DFT results

Compound; Symmetry; Functional; Photon energy at which the direct absorption coefficient reaches 1 μm⁻¹ [eV]; Computed absorption onset relative to the band gap [eV]; Photon energy at which the direct absorption coefficient reaches 10 μm⁻¹ [eV]; 589 nm absorption coefficient due to k-conserving transitions [per μm]; Ideal solar cell efficiency η (thickness L = 0.5 μm, direct absorption) [%]
Ba2Fe2OS2F2; I4/mmm; r2SCAN shifted to the HSE06 gap; 3.35; 0.16; 3.40; 0.00; 1.5
BaSrY4Cu2O10; No. 26; r2SCAN shifted to the HSE06 gap; 3.82; 0.00; 3.87; 0.00; 0.2
KDA (KH2AsO4); No. 122; r2SCAN shifted to the HSE06 gap; 6.65; 0.29; 7.21; 0.00; 0.0
CsH3PO3F; P21/c; r2SCAN+rVV10 shifted to the HSE06 gap; 8.66; 0.16; 8.83; 0.00; 0.0
C4H11NO6P2; No. 2; r2SCAN+rVV10 shifted to the HSE06 gap; 7.88; 0.32; 8.60; 0.00; 0.0
BNH3F3; Pbca; r2SCAN+rVV10 shifted to the HSE06 gap; 10.19; 0.10; 11.12; 0.00; 0.0
AgGa(SeO4)2; No. 147; r2SCAN shifted to the HSE06 gap; 5.04; 0.92; 5.91; 0.00; 0.0
Cs2GaBr5; No. 107; r2SCAN+rVV10 shifted to the HSE06 gap; 3.87; 0.37; 4.54; 0.00; 0.1
BaHf15O31; P1; r2SCAN shifted to the HSE06 gap; 5.16; 0.25; 6.29; 0.00; 0.0
LiMgAl3H12; No. 14; r2SCAN shifted to the HSE06 gap; 6.33; 0.15; 6.54; 0.00; 0.0
Rb3Zn2CoF9; No. 164; r2SCAN+U shifted to the HSE06 gap; 6.74; 1.58; 7.65; 0.00; 0.0
BaCdScF7; No. 63; r2SCAN shifted to the HSE06 gap; 7.52; 0.36; 8.27; 0.00; 0.0
BaPb2F6; No. 12; r2SCAN shifted to the HSE06 gap; 5.32; 0.18; 5.58; 0.00; 0.0
Cs3Cr2Cl9; No. 194; r2SCAN+U+rVV10 shifted to the HSE06 gap; 4.18; 0.09; 4.55; 0.00; 0.0
CuFeO(PO4); No. 62; r2SCAN+U shifted to the HSE06 gap; 3.77; 0.35; 4.41; 0.00; 0.5
Cs3Cr2O8H; No. 15; r2SCAN shifted to the HSE06 gap; 4.47; 0.03; 4.52; 0.00; 0.0